DFT results

Crystal; Symmetry; System; Method; Remark; Result
(110)-oriented orthorhombic ordered W0.5Mo0.5 surface; Cmme; 7.7 Å thick film; DFT (PBEsol); -; DOS within ~0.2 eV of EF 0.920 states/eV per atom
NiAuSn8; C222; (010) surface, 22.8 Å film; DFT (r2SCAN); doubtful; DOS within ~0.2 eV of EF 0.404 states/eV per atom
hexagonal HfMoN2; P-6m2; -; DFT (r2SCAN); -; "DOS within ~0.2 eV of EF 0.549 states/eV per atom; mean carrier speed at the Fermi energy 2.650 10⁵ m/s"
orthorhombic SrRuO3 (SRO); Pnma; (001) surface plane, 5.5 Å thick film; PBE+rVV10L; -; DOS within ~0.2 eV of EF 0.855 states/eV per atom
(001)-oriented fcc palladium surface; -; 5.9 Å thick film; DFT-LDA; -; DOS within ~0.2 eV of EF 2.296 states/eV per atom
CoCuAl; -; (100) film, about 7 Å thick, with In for the outermost Al; vdW-DF; -; "DOS within ~0.2 eV of EF 0.894 states/eV per atom; spin polarisation of the electronic states near the Fermi level -34.83 %; maximum atom-resolved spin moment 1.337 μ_B"
(0001)-oriented C40 niobium disilicide surface; P6_222; 10.9 Å thick film; DFT (PBE); -; DOS within ~0.2 eV of EF 0.756 states/eV per atom
(001)-oriented orthorhombic Ni2Cu3 surface; Immm; 6.2 Å thick film; vdW-DF-C09; doubtful; DOS within ~0.2 eV of EF 1.030 states/eV per atom